With HSE06 hybrid DFT, we obtain for Ca2C3 in C2/m a calculated smallest direct gap of 2.012 eV and a hole effective mass (harmonic mean over directions) of 0.869 m0. With PET-OMAD-S+D3(BJ) (machine-learned potential), we obtain for CaYAgTe3 in Cmcm a bulk modulus K of 47 GPa. With r2SCAN+D4, we obtain for Cu2Bi2O2SSe in P4mm an average volume per atom of 16.5 Å³/atom. Calculations on B4PBiSb2 in R3m with HSE06 hybrid DFT yield a calculated band-gap energy of 0.79 eV. Calculations on LaIr2Zn2 in I4/mmm with MACE-MPA-0 (machine-learned potential) yield a frequency of the lowest Γ-point optical mode (negative values denote imaginary frequencies) of 28.30 cm-1. Calculations on TaAs2 in P-1 with r2SCAN meta-GGA yield a Voigt–Reuss–Hill shear modulus of 104.6 GPa, a Young's modulus E in the Hill approximation of 252.7 GPa, a Voigt-Reuss-Hill Poisson ratio ν_VRH of 0.208, a longitudinal sound speed in the polycrystalline material of 5.292 km/s, an aggregate shear-wave velocity VS of 3.215 km/s and a Debye temperature derived from elastic moduli of 402.9 K. With r2SCAN+D3(BJ), we obtain for MgGa2Se2Te2 in C2 a static relative permittivity of 9.6. Calculations on NaBa2AgBr6 in R3 (at 2 GPa) with HSE06 hybrid DFT yield a calculated band-gap energy of 4.20 eV.